Computed values

formula & symmetry & functional & result \\
\hline
Li₂UZr₂Se₆ & C2/m, no. 12 & r2SCAN & average atomic basin volume of lithium from Bader analysis 4.0 Å3; average atomic basin volume of uranium from Bader analysis 21.1 Å3; average atomic basin volume of zirconium from Bader analysis 14.2 Å3; average atomic basin volume of selenium from Bader analysis 33.6 Å3 \\
AgIrO4 & P-1 & r2SCAN & stiffness coefficient c24 -10.8 GPa; stiffness coefficient c25 -7.2 GPa; stiffness coefficient c26 -22.7 GPa; stiffness coefficient c34 -6.0 GPa; stiffness coefficient c35 -24.7 GPa; stiffness coefficient c36 1.1 GPa \\
CaGeSe₂ & P4/mmm, no. 123 & r2SCAN & bulk elastic modulus 57 GPa \\
KLaPdO₃ & C2/m, no. 12 & r2SCAN & stiffness coefficient c46 2.9 GPa \\
Sc₃Ni₇Zn₂ & R-3m, no. 166 & r2SCAN & number of electrons in occupied 3d states per Sc atom 1.9; occupied Sc 3d band centre relative to EF -2.27 eV; number of electrons in occupied 3d states per Ni atom 8.9; occupied Ni 3d band centre relative to EF -2.03 eV; number of electrons in occupied 3d states per Zn atom 9.9; occupied Zn 3d band centre relative to EF -7.57 eV \\
Cs₂RbF₃ & Immm, no. 71 & r2SCAN & hole effective mass along b 0.86 m_0; m*h,a 11 m_0; hole effective mass along c 21 m_0 \\
ZrTiRu & Cmcm, no. 63 & r2SCAN & Drude plasma frequency 3.76 eV; root-mean-square Fermi velocity 3.47 ×10⁵ m/s; product of resistivity and mean free path 13.4 ×10⁻¹⁶ Ω m²; plasma frequency along the direction where it is lowest 2.98 eV; ħω_p (max) 4.28 eV; ρ × λ (best axis) 10.3 ×10⁻¹⁶ Ω m² \\
RbBa2IrO4 & I4/mmm & r2SCAN & hull distance 44 meV/atom; cohesion energy 4.89 eV atom⁻¹; mass density 6.92 g/cm3; formation enthalpy with spin-orbit coupling -1.978 eV atom⁻¹ \\
Ti₃GaN & Pm-3m, no. 221 & r2SCAN & Drude plasma frequency 1.91 eV; root-mean-square Fermi velocity 1.59 ×10⁵ m/s; product of resistivity and mean free path 22.5 ×10⁻¹⁶ Ω m² \\
Nd₂MoTe₃O₁₂ & Pnma, no. 62 & r²SCAN+rVV10 & DOS effective mass m*_DOS (holes) 5.0 m_0; Nv at room temperature 2.8e+20 cm^-3; E(VB) − E(VB−1) 0.00 eV \\
CsBaFe₂Cl₈ & C2/m, no. 12 & r2SCAN & Curie-Weiss temperature θCW 13 K \\
NaMgCl3 & R-3 & r2SCAN & stiffness coefficient c11 55.8 GPa; stiffness coefficient c12 23.8 GPa; stiffness coefficient c13 19.8 GPa; stiffness coefficient c33 46.8 GPa; stiffness coefficient c44 14.5 GPa; stiffness coefficient c14 -0.5 GPa \\
La₂AgIn & P4/mmm, no. 123 & r2SCAN & bulk modulus 50.9 GPa \\
K₄PH & C2/c, no. 15 & r²SCAN+rVV10 & n-type DOS effective mass 1.3 m_0; effective density of states in the conduction band at room temperature 3.9e+19 cm^-3; energy difference between the first and second conduction bands 0.54 eV; effective mass of holes 4.0 m_0; DOS effective mass m*_DOS (holes) 8.2 m_0; Nv at room temperature 5.9e+20 cm^-3 \\
Ca2AgO2(AsO4) & Cmc21 & r2SCAN & As–O nearest-neighbor distance 1.69 Å; Ag–O nearest-neighbor distance 2.00 Å; Ca–O nearest-neighbor distance 2.29 Å \\
BaV2F7 & P21/c & r²SCAN+U & calculated band gap 0.19 eV \\